[r²SCAN+rVV10] CeOBr2 (P63/mmc), (0001) surface: IP = 7.3 eV
[r²SCAN+rVV10] Ta2GeTe (P-6m2, #187): mass density = 12.18 g/cm³, atomisation energy per atom = 5.93 eV/atom, DOS at the Fermi level = 0.17 per eV per atom
[a learned potential, on a structure that the potential relaxed and DFT didn't] Nb6NiGe (Pm-3, #200): mean atomic volume of the structure optimised with a machine-learned potential and not with DFT = 16.47 Å^3/atom, formation energy from a machine-learning potential on its own relaxed structure without DFT relaxation = -0.155 eV/atom, MLIP energy above competing phases (MLIP-relaxed structure, no DFT relaxation) = 93 meV/atom
[r2SCAN meta-GGA] NaTlS (Pnma, #62), (011) surface plane: surface energy = 0.2 J/m2
[r²SCAN+rVV10] RbErBeCl6 (P3, #143): mass density = 2.98 g/cm³, decomposition energy ΔEd (compound minus competing phases) = 139 meV/atom
[r²SCAN+D4] YHf (P4/nmm): bulk modulus B0 = 61 GPa
[r2SCAN meta-GGA] MgZn4InAlO8 (R3m, #160): volume per atom = 12 Å^3/atom
[vdW-DF3-opt2] PdSnSe (Pca2_1, #29): mass density = 7.96 g/cm³, decomposition energy ΔEd (compound minus competing phases) = -42 meV/atom, DOS at the Fermi level = 0.13 per eV per atom